crystal  space group  case  functional  remark  result
non-crystalline In-Zn oxide of metal composition In:Zn = 1:5  -  O atom (neighbours Zn at 1.98 Å (which has 4 O), Zn at 1.98 Å (4 O), In at 2.18 Å (6 O), In at 2.18 Å (6 O)), pristine, quenched model 3  HSE06 ΔSCF on r2SCAN geometries  not checked against measurements; a learned potential made the glass  oxygen 1s core-level binding energy minus its mean value in the film without defects 0.04 eV
second transition state in the aqueous cleavage of the Hf-N bond of HfF3-NH2 (a cluster model of the oxidised surface of a nitride of Hf) by H2O2 (keeping its O-O bond)  -  3 further explicit waters, etchant at 1 mol/L, a path on which the metal first binds the new group; at this point: 3 H transfers  B3LYP-D4/C-PCM  -  length of the Hf–N bond to the leaving group 2.386 Å; magnitude of the unstable-mode frequency 632 cm-1
Ru(dmbd)(CO)3(ads) → Ru(CH3C(CH)C(CH2)CH3)(CO)3(ads) + H(ads) on Ru(0001) bearing 3.8 CO per square nanometre  -  1.59 nm² cell, dmbd: 2,3-dimethylbutadiene  RPBE//rev-vdW-DF2  a ligand is bound by another atom than usual; an adsorbed state may be short-lived  forward activation barrier from the adsorbed reactant 0.41 eV
an O vacancy in amorphous Ga-Zn oxide (Ga:Zn = 5:1)  -  -  HISS  a learned potential made the glass; not checked against measurements  σ over samples of E(+2/0), each charge state at its most stable site 0.13 eV
amorphous 1:1:2 indium-gallium-zinc oxide  -  O atom (bonded to 1 In, 1 Ga and 1 Zn; to 2 In, 1 Ga and 1 Zn without the defect; 2.43 Å from the defect) at an O vacancy with one H 3.1 Å away (charge -1; as H on metal; the missing O was bonded to 1 In, 1 Ga and 2 Zn; the metals nearest to the vacant site are In at 1.7 Å, In at 2.1 Å, Zn at 2.2 Å, Ga at 2.7 Å and Zn at 3.2 Å)  LAK on r2SCAN geometries  such values missed their lab check; a learned potential made the glass; metals trap two of the electrons, and in HSE06 such forms are almost never as stable as charge +1; includes a lasting rearrangement of the glass  oxygen-17 quadrupolar coupling C_Q 4.30 MHz
zincblende indium phosphide  F-43m  vacancy–S complex (V_P–S_P), charge +1, spin 1/2, about C1 symmetry, nucleus: In with 2 P at 2.63 to 2.71 Å and 2 In at 3.22 to 3.23 Å, 3.22 Å from the atom with the most spin  HSE06  this charge is never the stable one; the isotropic part lacks core polarization  smallest-magnitude principal value of the ¹¹⁵In hyperfine tensor -185 MHz; A(¹¹⁵In) principal value (second largest in magnitude) -366 MHz; largest-magnitude principal value of the ¹¹⁵In hyperfine tensor -379 MHz
the gas-phase oxygen transfer MoBr4 + N2O → MoOBr4 + N2  -  -  ωB97M-V//ωB97X-D3(BJ)  this method missed its lab check on transition metals' reaction enthalpies  enthalpy of reaction at 298 K -242.8 kJ/mol; Gibbs free energy of the products relative to the reactants at 100 °C and 1 bar -239.4 kJ/mol; Gibbs free energy of the products relative to the reactants at 200 °C and 1 bar -239.4 kJ/mol; Gibbs free energy of the products relative to the reactants at 300 °C and 1 bar -239.6 kJ/mol; Gibbs free energy of the products relative to the reactants at 400 °C and 1 bar -240.0 kJ/mol
amorphous 4:2:3 indium-gallium-zinc oxide  -  O atom (of those within 4 Å) whose 1s level changes most at an O vacancy (charge +2)  LAK with a full core hole on r2SCAN geometries  such values missed their lab check; a learned potential made the glass; some sites aren't minima in HSE06; some sites include a lasting rearrangement of the glass  mean O K-edge centroid energy for O bonded to 3 In (3 sites, 528–548 eV window, 1 eV broadening, calibrated against the experimental ZnO peak) 538.06 eV; center of gravity of the O K-edge absorption between 528 and 548 eV, averaged over the 3 sites with 3 In and 1 Zn nearest neighbors (1 eV broadening, calibrated against the experimental ZnO peak) 538.10 eV; average defect-induced shift in the oxygen K-edge absorption onset over 24 sites, each referenced to the same atom without the defect -0.10 eV; minimum signed shift among 24 sites of the O K-edge NEXAFS onset from that of the same atom in the defect-free cell -1.66 eV; highest value over 24 sites of the oxygen K-edge X-ray absorption onset shift, referenced to the same atom without the defect 0.95 eV; standard deviation (1σ) of the O K-edge absorption onset shift over 24 sites 0.66 eV
Si2Cl6 on a Ge(100)-(2×1) slab whose dimer atoms each carry one H  -  0.78 intact molecules per nm²  HSE06-D3//r2SCAN+rVV10  not checked against measurements  adsorption energy, defined as E(adsorbate/surface) − E(surface) − E(free adsorbate) -0.75 eV
HfZrO4  Pc  C on O's site next to Sr on Hf's site, polar orthorhombic phase, Hf and Zr in alternate (001) planes, charge -1, spin 1/2, on the O site with 2 Hf and 1 Zr at a mean 2.11 Å, about C1 symmetry, nucleus: O with 2 Hf at 2.16 to 2.46 Å and 2 Zr at 2.18 to 2.19 Å, 2.65 Å from the atom with the most spin  HSE06  -  principal component of A(¹⁷O) with the smallest absolute value -9.84 MHz; oxygen-17 hyperfine interaction tensor eigenvalue with the middle absolute value -10.1 MHz; largest-magnitude principal value of the ¹⁷O hyperfine tensor -23.1 MHz; core correction A_1c to the ¹⁷O Fermi-contact hyperfine coupling 3.31 MHz
Ga vacancy near the interface of coherently strained Al0.25Ga0.75N on GaN(0001)  -  GaN side of interface 1, 6.2 Å in, Ga-face GaN(0001) in contact with Al0.25Ga0.75N, bonded to 4 N, E_F at VBM of GaN, against α-Ga  HISS  one site in one model; the defect moves or rebonds away from this site; a hybrid's energy for a metal is a doubtful reference; not checked against measurements  defect formation energy E_f for q = +4 4.32 eV; defect formation energy E_f for q = +3 5.01 eV; defect formation energy E_f for q = +2 6.37 eV
interstitial hydrogen near the interfaces of a HfO2/SiO2 bilayer dielectric on Si(001)  -  2.8 Å into the amorphous SiO2 from interface 3, the second interface of SiO2 with HfO2, bonded to 1 O at charge +1, bonded to 1 Si at charge -1, Fermi level at the VBM of Si, against H2 molecules  r2SCAN  one site in one model; not checked against measurements  defect formation energy E_f for q = +1 0.25 eV
Sn-doped orthorhombic Pbcn Hf0.5Zr0.5O2 with 6.25% of cation sites doped  -  epitaxially strained to the (111) plane of the polar phase at +2% biaxial strain, in its own lowest-energy orientation, single Hf15Zr15Sn2O64 SQS  r2SCAN+rVV10  not checked against measurements  energy relative to the polar orthorhombic Pca2_1 film 44.1 meV per formula unit
4H-silicon carbide  -  Ga–C complex (Ga_Si–C_Si), 4H polytype, charge 0, Cs symmetry, local vibrational mode: the 2nd highest of 3, in a phonon gap  PBEsol at r2SCAN's lattice  its lab check passed, but had no case like this  harmonic wavenumber 692 cm-1
theta-alumina  -  Sb interstitial defect, ground-state configuration along the migration path  r2SCAN  not checked against measurements  relaxation volume ΔV_rel of the -1 charge state, Fermi energy at the valence band edge 30.5 Å^3; relaxation volume in charge state -1 with the Fermi level at the conduction band minimum 23.3 Å^3
reaction Ir(EtCp)(cod)* → Ir(EtCp)* + cod* on Ir(211) precovered with 7.7 NH per nm²  -  1.82 nm² cell, cod: 1,5-cyclooctadiene  r2SCAN+rVV10//rev-vdW-DF2  the same calculation in rev-vdW-DF2 missed its lab check on clean surfaces' barriers; the path may rise further; only an estimate, as no saddle converged  E_a,app (from the gas-phase reactant) 1.13 eV
NbP  I41md  free-standing 1.75 nm thick (112) film, 16 atomic layers, unlike faces with the top one Nb-terminated  RPBE on rescaled r2SCAN geometries  functionals differ widely on its moments  Fermi-level DOS per atom 0.291 states/(eV atom)
monoclinic zirconia  P21/c  Si–La complex (Si_Zr–La_Zr), charge 0, spin 1/2, about C1 symmetry, nucleus: Zr with 7 O at 2.06 to 2.28 Å, 2.19 Å from the atom with the most spin  r2SCAN on HSE06 geometries  a lower, rearranged state exists  ⁹¹Zr nuclear quadrupole coupling constant (NQCC) 11.7 MHz; ∫(ρ↑ − ρ↓) dV over the atom's Voronoi cell -0.003 electrons
In-doped rocksalt Zn0.67Mg0.33O with In on 8.33% of cation sites and charge-compensating cation vacancies on 4.17%  -  0 GPa, Zn26Mg16In4O48 quasirandom supercell, single configuration  LDA  not checked against measurements  a-axis lattice parameter 4.230 Å
polar orthorhombic (Pca21) HfO2 with Nd on 6.25% of the cation sites and compensating vacancies on 1.56% of the O sites  -  (111) thin film, in-plane biaxial strain 0%, one Hf30Nd2O63 quasirandom supercell, homogeneous ferroelectric switching along the Pbcm path in which O²⁻ penetrates the cation planes  r2SCAN  not checked against measurements  energy barrier to polarisation reversal, ΔE_b 166.1 meV per formula unit; energy difference between the reversed and initial states at fixed dopant positions 5.2 meV per formula unit; c-axis spontaneous polarization, half the polarization change on switching 67.9 μC/cm²
zincblende gallium arsenide  -  Cr replacing Ga, charge 0, spin 3/2, about C3v symmetry, nucleus: As with 4 Ga at 2.45 Å, 6.25 Å from the atom with the most spin, mean of 3 alike  HSE06  rough, as it's sensitive to the k-mesh  C_Q(⁷⁵As) 4.17 MHz; nuclear quadrupole coupling asymmetry η 0.11
gas-phase ligand exchange TaH3Cp2 + Al(CH3)3 → TaH2(CH3)Cp2 + AlH(CH3)2  -  -  transition-state theory with Eckart tunneling on r2SCAN-D4//ωB97X-D3(BJ)  not checked against measurements  log₁₀[k_∞(100 °C)/(cm³ molec⁻¹ s⁻¹)] -31.3; log₁₀[k_∞(200 °C)/(cm³ molec⁻¹ s⁻¹)] -28.0; log₁₀[k_∞(300 °C)/(cm³ molec⁻¹ s⁻¹)] -25.9; log₁₀[k_∞(400 °C)/(cm³ molec⁻¹ s⁻¹)] -24.3
amorphous 4:1:1 indium-gallium-zinc oxide  -  H atom (neighbours In at 1.78 Å (which has 5 O), In at 2.10 Å (4 O); nearest O at 2.66 and 2.69 Å; H at 2.16 Å) at an O vacancy holding two H (charge 0; as two H on metals; the missing O was bonded to 3 In; nearest metals In at 2.1 Å, In at 2.2 Å, In at 2.2 Å, In at 3.0 Å and In at 3.4 Å)  LAK on r2SCAN geometries  such values missed their lab check, which had only other elements; a learned potential made the glass  ²H quadrupolar coupling constant (C_Q) 0.075 MHz; asymmetry parameter of the nuclear quadrupole interaction 0.08
interstitial H near the interface of SiO2 on 4H-SiC(1-100)  -  1.8 Å into the 4H-SiC from interface 2, bonded to 1 Si at charge +1, bonded to 1 Si at charge -1, Fermi level at the VBM of 4H-SiC, against H2 molecules  HISS  one site in one model; includes a wider rearrangement of the stack; involves a charge that breaks a bond of the interface's own; the defect moves or rebonds away from this site; not checked against measurements  defect formation energy E_f for q = 0 1.19 eV; defect formation energy E_f for q = -1 3.69 eV